First-principles data

Within DFT-r2SCAN, the zirconium tin oxide Zr3SnO8 (space group I-42m, no. 121) is found to have an enthalpy of mixing ΔH_mix from the P42/nmc end members SnO2 and ZrO2 of -10.96 meV atom⁻¹.
Within DFT-r2SCAN, the zirconium tin oxide ZrSn3O8 (space group I-42m, no. 121) (remark: doubtful: the cell and its end members may not have kept one structure) is found to have an enthalpy of mixing ΔH_mix from the P42/nmc end members SnO2 and ZrO2 of -6.722 meV atom⁻¹.